Simulation summary

formula, symmetry, method, result
TlMgMnBr5, C2/c, r2SCAN+U+rVV10, shortest Mn–Br distance 2.50 Å; shortest Mg–Br distance 2.58 Å; shortest Tl–Br distance 3.25 Å
Y7PtBr12, R-3, r2SCAN+rVV10 shifted to the HSE06 gap, static refractive index n(0) 2.75; high-frequency dielectric constant ε_∞ 7.57; index of refraction at 589 nm 2.56; birefringence in the long-wavelength limit 0.388; birefringence (λ = 589 nm) 1.084; direct absorption edge (α = 1 μm⁻¹) 0.80 eV
C₁₄H₁₅N₃S, #2, r2SCAN+rVV10 shifted to the HSE06 gap, direct absorption edge (α = 1 μm⁻¹) 3.63 eV; calculated excess of the optical onset over the energy gap 0.08 eV; direct absorption edge (α = 10 μm⁻¹) 3.81 eV; direct-transition absorption coefficient α(589 nm) 0.00 per μm; ideal solar conversion efficiency of a 0.5 micron thick PV cell without phonon-assisted absorption 0.8 %
TiMnRh₂, #123, r2SCAN meta-GGA, Mn quadrupolar coupling constant C_Q (absolute value) 4.50 MHz; highest NQR transition frequency for Mn 1.35 MHz; electric field gradient (EFG) V_zz at rhodium nuclei -3.93 ×10²¹ V/m²; quadrupole asymmetry parameter for rhodium 0.00